CdSiBr6 [R-3, No. 148] by DFT-PBEsol (remark: doubtful) -> static relative permittivity 16.4
SrGaAlTe4 [P4/nbm, No. 125] by DFT-r2SCAN (remark: doubtful) -> static relative permittivity 11.6
AgAlTe2 [I-42d], -1.6% biaxial strain in the (110) plane by DFT-PBEsol (remark: doubtful) -> static relative permittivity 10.8
InGaZnO4 [R3m], -1.5% uniaxial strain along [1-100] by DFT-PBEsol (remark: doubtful) -> static relative permittivity 11.5
MgBeSi2P4 [I-4, No. 82] by DFT-r2SCAN -> static relative permittivity 10.2
CdMgS2 [Pmn21, No. 31] by DFT-r2SCAN -> static relative permittivity 7.5
ZnS [P3m1], +2% biaxial strain in the (11-20) plane by DFT-PBEsol -> static relative permittivity 9.3; vs experimental value: unstrained ZnS (phase not stated): static permittivity 8.3 (bulk value)
KBrF6 [R-3, No. 148] by DFT-PBEsol -> static relative permittivity 10.3
CuAlSnS4 [I-4, No. 82] by DFT-PBEsol (remark: doubtful) -> static relative permittivity 10.3
K2SrMgBi2 [P-4m2, No. 115] by DFT-PBEsol (remark: doubtful: two programs disagree under PBEsol) -> static relative permittivity 16.1
BeAg2SiS4 [I-4, No. 82] by DFT-r2SCAN -> static relative permittivity 8.4
Sc2Hf2O5Se2 [I4/mmm, No. 139] by DFT-PBEsol (remark: doubtful) -> static relative permittivity 24.0
B2NP [P-4m2, No. 115] by DFT-r2SCAN -> static relative permittivity 9.9
BaO2 [Immm] by DFT-r2SCAN -> static relative permittivity 11.5; vs experimental value: BaO2 (C11, I4/mmm): static permittivity 10.7 (at 2 MHz)
NaLuAs2O7 [C2], on the lattice of NaScAs2O7 by DFT-r2SCAN -> static relative permittivity 9.6
Lu2HfO5 [C2/c, No. 15] by DFT-r2SCAN -> static relative permittivity 17.0
K2Li2Cd2Se3S [C2, No. 5] by DFT-PBEsol -> static relative permittivity 13.0
InAl4P3As2 [R3m, No. 160], at 3 GPa by DFT-r2SCAN -> static relative permittivity 10.1
HfSi5C6 [R3], -3% biaxial strain in the (0001) plane by DFT-PBEsol -> static relative permittivity 13.3
Cs2RbInF6 [Fm-3m] by DFT-r2SCAN -> static relative permittivity 12.0
Ca2MgPAs [Cmc21, No. 36], +2.4% biaxial strain in the (010) plane by DFT-r2SCAN -> static relative permittivity 15.3
K2CdSnS4 [I-42m] by DFT-r2SCAN -> static relative permittivity 8.5
IrPTe [P213, No. 198] by DFT-PBEsol -> static relative permittivity 23.8
cubic SrHfO3 [Pm-3m], at 10 GPa by DFT-r2SCAN -> static relative permittivity 177.4; vs experimental value: SrHfO3 (Pnma) at ambient pressure: static permittivity 31 (ceramic, at 1 MHz)